CoAgAl$_2$ in P4/mmm, nickel substitutional on cobalt, 25% Ni-doped, at a (001) biaxial strain of -3% (ordered structure's axes) by DFT (LDA) (remark: doubtful) => total spin magnetic moment of the cell 0.050 Bohr magnetons
tantala (Ta$_2$O$_5$) in Cmmm, nitrogen substitutional on oxygen (site 1 of 3), 5% N-doped by WC => total spin magnetic moment of the cell 1 Bohr magnetons, maximum spin magnetic moment on a single atom 0.562 Bohr magnetons